Q: What does GGA-PBE give for Zn4HfSiO8 (I-4)?
A: The mean electron effective mass is 0.34 electron masses.

Task: estimate the AM05 result for trigonal PtCs$_{2}$C$_{2}$ (P$\bar{3}$m1, No. 164) (-2.25% biaxial strain in the (10-10) plane).
Answer: mean electron effective mass 0.27 electron masses

Q: What does DFT-LDA give for BPO4 (I222) (+3% uniaxial strain along [100])?
A: The mean electron effective mass is 1.07 electron masses.

Task: estimate the GGA-PBEsol result for orthorhombic GeSi$_{2}$O$_{6}$ (C222, No. 21) (+3% uniaxial strain along [001], other dimensions held).
Answer: mean electron effective mass 0.53 electron masses

Task: estimate the GGA-PBEsol result for alpha-Ge$_{3}$N$_{4}$ (-1% biaxial strain in the (10-10) plane).
Answer: mean electron effective mass 0.26 electron masses

Task: estimate the GLLB-SC result for Zn2SnGeO6 (R3) (+0.75% biaxial strain in the (0001) plane).
Answer: mean electron effective mass 0.25 electron masses

Q: What does r2SCAN+rVV10 give for monoclinic InS (C2/m, No. 12) (-0.5% biaxial strain in the (001) plane)?
A: The mean electron effective mass is 0.32 electron masses.
Experimentally, unstrained InS (orthorhombic, Pnnm) has an electron mass of 0.4 m_e.

Q: What does mBJ give for orthorhombic Ti$_{2}$SrPbO$_{6}$ (Amm2, No. 38)?
A: The mean electron effective mass is 0.92 electron masses.

Q: What does GGA-PBE give for SrIn2P2 (P63/mmc) (-1.5% uniaxial strain along [0001])?
A: The mean electron effective mass is 0.06 electron masses.

Task: estimate the r²SCAN result for monoclinic Sn$_{2}$FeNaO$_{6}$ (C2/c, No. 15) (+0.8% biaxial strain in the (001) plane) (remark: not the ground state).
Answer: mean electron effective mass 2.12 electron masses

Task: estimate the GLLB-SC result for monoclinic AlGa$_{3}$O$_{6}$ (Cm, No. 8).
Answer: mean electron effective mass 0.32 electron masses

Task: estimate the DFT-LDA result for orthorhombic Ti$_{2}$ZrPb$_{3}$O$_{9}$ (Pmm2, No. 25) (remark: doubtful).
Answer: mean electron effective mass 1.01 electron masses

Task: estimate the r²SCAN result for monoclinic Ge$_{2}$Bi$_{2}$Se$_{2}$Te$_{3}$ (Cm, No. 8) (remark: doubtful: the gap is so narrow that the bands may be inverted).
Answer: mean electron effective mass 0.13 electron masses

Q: What does rSCAN give for cubic Li$_{6}$AsO$_{5}$Cl (F$\bar{4}$3m, No. 216)?
A: The mean electron effective mass is 0.56 electron masses.

Task: estimate the PBE+D3(BJ) result for Hf2S3Se (P3m1).
Answer: mean electron effective mass 0.54 electron masses

Q: What does GGA-PBEsol give for tetragonal TiZr$_{2}$HfO$_{8}$ (I$\bar{4}$, No. 82) (+3% uniaxial strain along [001], other dimensions held)?
A: The mean electron effective mass is 2.82 electron masses.

Task: estimate the r²SCAN result for a sheet of ZnH2O2.
Answer: mean electron effective mass 0.56 electron masses

Q: What does DFT-LDA give for a sheet of MgP2SnS6 (+1.6% biaxial strain in its plane)?
A: The mean electron effective mass is 0.71 electron masses.

Task: estimate the GGA-PBE result for orthorhombic Al$_{3}$PAs$_{2}$ (Imm2, No. 44) (remark: doubtful).
Answer: mean electron effective mass 0.33 electron masses

Task: estimate the GGA-PBEsol result for monoclinic AlInYN$_{3}$ (P2$_{1}$, No. 4).
Answer: mean electron effective mass 0.37 electron masses

Q: What does mBJ give for triclinic Si$_{3}$CO$_{8}$ (P1, No. 1)?
A: The mean electron effective mass is 0.73 electron masses.

Task: estimate the DFT-LDA result for trigonal AlInN$_{2}$ (P3m1, No. 156) (-1.5% uniaxial strain along [0001]).
Answer: mean electron effective mass 0.15 electron masses

Task: estimate the r²SCAN result for tetragonal Al$_{3}$YLa$_{2}$O$_{9}$ (P4/mmm, No. 123) (-0.75% biaxial strain in the (001) plane).
Answer: mean electron effective mass 0.51 electron masses

Q: What does GGA-PBE give for tetragonal PbSnCs$_{2}$Cl$_{6}$ (P4/mmm, No. 123) (+2% biaxial strain in the (001) plane)?
A: The mean electron effective mass is 0.25 electron masses.

Q: What does r2SCAN+D3(BJ)-ATM give for orthorhombic InOH (Fddd, No. 70) (on the lattice of InOF)?
A: The mean electron effective mass is 0.52 electron masses.

Task: estimate the r²SCAN result for α-cristobalite SiO$_{2}$ (+2.4% uniaxial strain along [100], other dimensions held).
Answer: mean electron effective mass 0.54 electron masses
Experimentally, SiO2 (amorphous) has an electron mass of 0.5 m_e (film, tunnelling effective mass, thermally grown thin oxide, Fowler-Nordheim tunnelling).

Task: estimate the GGA-PBE result for arsenopyrite FeAsS (-3% biaxial strain in the (100) plane) (remark: doubtful).
Answer: mean electron effective mass 2.16 electron masses

Task: estimate the GGA-PBEsol result for SiZr2TiO8 (C2/m).
Answer: mean electron effective mass 0.99 electron masses

Q: What does GGA-PBEsol give for hexagonal GaSc$_{5}$N$_{6}$ (P$\bar{6}$m2, No. 187)?
A: The mean electron effective mass is 0.51 electron masses.

Q: What does GGA-PBE give for In2AlN3 (Cmc21) (-2.4% biaxial strain in the (100) plane)?
A: The mean electron effective mass is 0.13 electron masses.

Task: estimate the MS2 result for CuAgCl2 (P-4m2).
Answer: mean electron effective mass 0.22 electron masses

Task: estimate the GGA-PBEsol result for orthorhombic Ti$_{2}$ZrBa$_{3}$O$_{9}$ (Amm2, No. 38) (+1% biaxial strain in the (001) plane).
Answer: mean electron effective mass 0.74 electron masses